Calculated properties

Crystal & System & Method & Remark & Ionization potential [eV] \\
\hline
Al$_3$P$_2$N & two-dimensional (2D) nanosheet & HSE06@PBE & - & 5.23 \\
BiGe2SbS5 & sheet, +0.75% biaxial strain in its plane & HSEsol & doubtful & 6.00 \\
Sc$_2$SeTe$_2$ & two-dimensional (2D) nanosheet & DFT-HSE06 & doubtful & 5.71 \\
SnSe & two-dimensional (2D) nanosheet & DFT-PBEsol & - & 4.19 \\
GeBi$_2$Te$_4$ & two-dimensional (2D) nanosheet, in-plane uniaxial ε = +0.8%, ⊥ shortest lattice translation & PW91 & - & 5.06 \\
SnGeSb4Se8 & sheet & r2SCAN+rVV10 & doubtful & 5.66 \\
SnCdO$_2$ & two-dimensional (2D) nanosheet & revPBE+D3(BJ) & doubtful & 3.44 \\
W2S3Se & sheet, on the lattice of Ti2S3Se & DFT-PBE & doubtful & 4.99 \\
FeGaO2I2 & sheet & rSCAN & doubtful & 5.58 \\
Bi2Se2Te & sheet & DFT (LDA) & - & 6.06 \\
GeSSe & two-dimensional (2D) nanosheet & DFT-PBEsol & doubtful & 5.57 \\
TiSSe & sheet & DFT-PBEsol & doubtful & 6.15 \\